First-principles data

According to r2SCAN+SOC, Hf$_2$ZrGe$_2$ (P4/mbm, no. 127) (lattice parameters set to Hf$_2$VGe$_2$ values) has an electronic DOS in a window of about ±0.2 eV centered on the Fermi energy of 0.671 states/eV per atom.

According to MS1, Zr5Al2Si3 (R-3m) has an electronic DOS in a window of about ±0.2 eV centered on the Fermi energy of 0.481 states/eV per atom.

According to OFR2, Sr$_2$Pt$_4$AgSb$_3$ (P-4m2, no. 115) (uniaxial strain ∥ [001]: -4.5%) has an electronic DOS in a window of about ±0.2 eV centered on the Fermi energy of 0.381 states/eV per atom and a stress along the uniaxial loading direction (positive for tension) of -3.027 GPa.

According to MS2, TiTa$_2$S$_2$Se$_4$ (P3m1, no. 156) has an electronic DOS in a window of about ±0.2 eV centered on the Fermi energy of 0.699 states/eV per atom.

At the hybrid DFT (HSE06) level, RuVCoGa (F-43m, no. 216) (lattice parameters set to RuFeCoGa values) shows an electronic DOS in a window of about ±0.2 eV centered on the Fermi energy of 0.317 states/eV per atom, a spin polarization ratio near the Fermi energy of 99.90 % and a max. atomic spin moment m$_s$ of 1.596 Bohr magnetons.

According to vdW-DF-C09, Sr$_2$IrPt$_3$Al$_4$ (P-4m2, no. 115) has an electronic DOS in a window of about ±0.2 eV centered on the Fermi energy of 0.428 states/eV per atom.

According to N12-SX, HfAgZn$_2$ (Fm-3m, no. 225) has an electronic DOS in a window of about ±0.2 eV centered on the Fermi energy of 0.353 states/eV per atom and a mean magnitude of the group velocity on the Fermi surface of 6.953 10⁵ m/s.

At the DFT (LDA) level, TiPt$_2$S$_2$Se$_4$ (P3m1, no. 156) shows an electronic DOS in a window of about ±0.2 eV centered on the Fermi energy of 0.210 states/eV per atom.

At the DFT (r2SCAN) level, CdMoN$_2$ (P6$_3$mc, no. 186) (under uniaxial strain of -1.5% in the [0001] direction, other dimensions fixed) shows an electronic DOS in a window of about ±0.2 eV centered on the Fermi energy of 0.126 states/eV per atom, an E$_{strained}$ − E$_{unstrained}$ of 3.811 meV/atom and a stress along the uniaxial loading direction (positive for tension) of -6.934 GPa.

According to WC, Li$_2$LaSi$_2$ (P4/mmm, no. 123) has an electronic DOS in a window of about ±0.2 eV centered on the Fermi energy of 0.550 states/eV per atom.

According to DFT (LDA), AuRh7 (Fm-3m) (-1.2% uniaxial strain along [110]) has an electronic DOS in a window of about ±0.2 eV centered on the Fermi energy of 1.667 states/eV per atom.

According to DFT (r2SCAN), LaPdAuSn2 (P4/nmm) (-0.75% uniaxial strain along [110]) has an electronic DOS in a window of about ±0.2 eV centered on the Fermi energy of 0.384 states/eV per atom, an E$_{strained}$ − E$_{unstrained}$ of 0.272 meV/atom and a stress along the uniaxial loading direction (positive for tension) of -0.510 GPa.